DFT results

Task: estimate the r2SCAN result for TiWAl6 (#123) (remark: doubtful: it includes the strain energy of another functional's geometry).
Answer: formation energy per atom -0.32 eV atom⁻¹

Q: What does rev-vdW-DF2 give for Ag5CuSn2 (Pmm2) (remark: doubtful: it includes the strain energy of another functional's geometry)?
A: The formation energy per atom is 0.07 eV atom⁻¹.

Task: estimate the rev-vdW-DF2 result for AlB5As6 (#38).
Answer: formation energy per atom 0.47 eV atom⁻¹

Task: estimate the PBE result for VNiSi (#216) (remark: doubtful: it includes the strain energy of another functional's geometry).
Answer: formation energy per atom -0.28 eV atom⁻¹

Task: estimate the WC result for CoPdGeSi (Pm) (remark: doubtful: it includes the strain energy of another functional's geometry).
Answer: formation energy per atom -0.39 eV atom⁻¹

Task: estimate the MACE-MPA-0 (machine-learned potential) result for PbSiSb2 (#160) (remark: doubtful: it includes the strain energy of another functional's geometry).
Answer: formation energy per atom 0.23 eV atom⁻¹

Task: estimate the PBE+D3(BJ) result for Sn2Mo2Se7Te (Pm).
Answer: formation energy per atom -0.33 eV atom⁻¹

Task: estimate the r2SCAN result for Sn2WReS8 (#25) (remark: doubtful: it includes the strain energy of another functional's geometry).
Answer: formation energy per atom -0.27 eV atom⁻¹

Q: What does SevenNet-l3i5 (machine-learned potential) give for PbCaSn2O6 (P4/mmm)?
A: The formation energy per atom is -1.71 eV atom⁻¹.

Q: What does PBEsol give for fluorite-type PtGa2 (#225)?
A: The formation energy per atom is -0.60 eV atom⁻¹.

Task: estimate the PBEsol result for Sn5S2Te3 (I4/mmm).
Answer: formation energy per atom -0.31 eV atom⁻¹

Task: estimate the PBE result for HfZrN2 (P3m1).
Answer: formation energy per atom -1.72 eV atom⁻¹

Q: What does PBE give for Zr2NbN3 (Cmcm)?
A: The formation energy per atom is -1.50 eV atom⁻¹.

Task: estimate the PBEsol result for SnMoSSe3 (#156) (remark: doubtful: it includes the strain energy of another functional's geometry).
Answer: formation energy per atom -0.32 eV atom⁻¹

Task: estimate the PBE result for Er2Mn6As5 (#139).
Answer: formation energy per atom -0.43 eV atom⁻¹

Task: estimate the LDA result for GeSb2Se4 (#166) (remark: doubtful: it includes the strain energy of another functional's geometry).
Answer: formation energy per atom -0.05 eV atom⁻¹